Calculated properties

When NaNp2Cl8 in C2/m, monoclinic is calculated with r2SCAN+U, the electrons per atom (filled shells, Np 6d) is 1.9, the electrons per atom (filled shells, Np 5f) is 3.9, the band centre from the valence band top (filled shells, Np 5f) is -1.28 eV, the electrons per atom (filled shells, Cl 3p) is 5.4 and the band centre from the valence band top (filled shells, Cl 3p) is -2.86 eV. We ran r2SCAN on ScMgRh2 in Fm-3m, cubic and found that its permittivity at 633 nm (ε1) is -3.7 and its permittivity at 633 nm (ε2) is 11. We ran r2SCAN on Ba2PuSbO6 in I4/m and found that its nearest neighbours (Sb–O) is 2.00 Å, its nearest neighbours (Pu–O) is 2.31 Å and its nearest neighbours (Ba–O) is 2.83 Å. We ran r2SCAN on Zr2TiNbO in P4/mmm, tetragonal and found that its plasma frequency is 4.53 eV, its rms Fermi velocity is 4.23 ×10⁵ m/s, its resistivity times mean free path is 10.9 ×10⁻¹⁶ Ω m², its lowest plasma frequency is 4.21 eV, its highest plasma frequency is 4.68 eV and its resistivity times mean free path along best axis is 10.4 ×10⁻¹⁶ Ω m².